Computed values

Within r2SCAN+rVV10, P21/m PbTi3O7(001) on Cmcm AgCuS(001) is found to have an interface dipole potential of 0.17 eV. Within r2SCAN+rVV10, monolayer tungsten disulfide stacked on monolayer bismuth tellurochloride (remark: unreliable, as it has next to no gap) is found to have an interface dipole energy of 0.003 eV. Within r2SCAN+rVV10, monolayer Bi$_{2}$Te$_{2}$Se stacked on monolayer hafnium nitride iodide (remark: unreliable, as it has next to no gap) is found to have an interface dipole energy of 0.091 eV. R3m Sb$_{2}$TeSe$_{2}$(0001) covered by Pnnm calcium chloride (100) was studied in r2SCAN+rVV10, where its interface dipole potential equals 0.32 eV.